hexagonal Re(10-10) on cubic TaC(100)
functional: r2SCAN+rVV10
work of separation W_sep: 3.61 J/m2
minimum atom–atom distance between film and substrate: 2.17 angstrom
junction contact potential: 1.22 eV

tetragonal SnO(001) on orthorhombic SrNb6O16(010)
functional: r2SCAN+rVV10
work of separation W_sep: 0.54 J/m2
minimum atom–atom distance between film and substrate: 2.12 angstrom
interfacial dipole shift: -1.28 eV

cubic ZrW2(100) on cubic CdO(100)
functional: r2SCAN+rVV10
remark: this method failed a lab check: work of separation
work of separation W_sep: 3.43 J/m2

monoclinic Ta2Se3(10-1) on rhombohedral InSe(0001)
functional: r2SCAN+rVV10
remark: this method failed a lab check: work of separation
work of separation W_sep: 0.29 J/m2